{"formula": "alpha-Al2O3", "sg": "R-3c", "case": "C on Al's site, in its lowest form at each charge", "xc": "DD-r2SCAN", "remark": "not checked against measurements", "Ω_rel for q = +1 with EF at the valence-band maximum [Å^3]": 1.9, "Ω_rel for q = +1 with EF at the conduction-band minimum [Å^3]": 10.0, "dE_f/dε_∥ ((001) biaxial strain, tension positive, charge state +1, EF = E_VBM) [meV/%]": 145, "dE_f/dε (uniaxial stress ∥ [100], tensile ε > 0, q = +1, EF = E_VBM) [meV/%]": 51}
{"formula": "beta-gallium sesquioxide", "case": "Os replacing Ga (Os_{Ga}), ground-state configuration in each charge state", "xc": "r2SCAN", "remark": "not checked against measurements", "relaxation volume in charge state 0 [Å^3]": 4.7}
{"formula": "wurtzite GaN", "sg": "P63mc", "case": "Al on Ga's site next to interstitial H, in its lowest form at each charge", "xc": "r2SCAN", "remark": "not checked against measurements", "Ω_rel for q = -1 with EF at the valence-band maximum [Å^3]": 1.6, "Ω_rel for q = -1 with EF at the conduction-band minimum [Å^3]": -4.1, "dE_f/dε_∥ ((001) biaxial strain, tension positive, charge state -1, EF = E_VBM) [meV/%]": 35, "dE_f/dε for uniaxial stress ∥ [100] (ε > 0 in tension, q = -1, EF = E_VBM, min. over orientations) [meV/%]": 4, "max. dE_f/dε over orientations (uniaxial stress ∥ [100], tensile ε > 0, q = -1, EF = E_VBM) [meV/%]": 15}
{"formula": "wolfram (W)", "case": "substitutional Sb dopant (Sb_{W})", "xc": "PBEsol", "remark": "this method missed its lab check", "V_rel [Å^3]": 3.4, "rate of change of formation energy with (110) in-plane biaxial tensile strain [meV/%]": -79, "strain coefficient of the formation energy for uniaxial stress along [100], tension positive [meV/%]": -30}